Cs2TeO3 (P-3, no. 147), spin-paired calculation by r2SCAN → formation energy -1.62 eV atom⁻¹
Mg2LaP2 (P-3m1, no. 164) by r2SCAN → formation energy -1.15 eV atom⁻¹
CuSiB6 (Cmce, no. 64), (0 1 0) facet by r2SCAN → work function Φ 5.22 eV
Pt24Mn7La (Pm-3m, no. 221) by r2SCAN → average volume per atom 15.4 Å^3/atom
rock-salt MgS by HSEsol → formation energy -1.63 eV atom⁻¹; vs observed: formation enthalpy = -84.39 kcal/mol (298 K)
Fe2Mn6V7 (I4/mmm, no. 139) by r2SCAN → largest local moment 2.65 μB, saturation magnetisation μ_0M_s 0.27 T, unsigned degree of spin polarisation at EF 2 %
Al5Ru4Ti (Cmmm, no. 65), (1 0 0) facet, slab: large by RPBE → DFT (RPBE) adsorption energy for H* -0.06 eV, RPBE adsorption energy of CO -0.57 eV, RPBE ΔΔE_ads (H − CO) 0.50 eV
IrPrH6 (R-3m, no. 166) by r2SCAN → mass density 7.68 g cm⁻³, formation energy ΔEcp relative to the most competing phases -78 meV/atom
CuPt2 (C2/m, no. 12), (0 1 0) facet by r2SCAN+rVV10 → work function Φ 5.03 eV
Hf2RbN3 (P-3m1, no. 164), (0001) facet by r2SCAN → work function Φ 1.66 eV
Bi2Ag3K3 (R-3m, no. 166) by DD-r2SCANH with spin-orbit coupling → lowest direct band-to-band transition energy minus band gap in DD-r2SCANH 0.00 eV
VK2SbSe2S3 (P21/m, no. 11) by optB86b-vdW → average volume per atom 28.8 Å^3/atom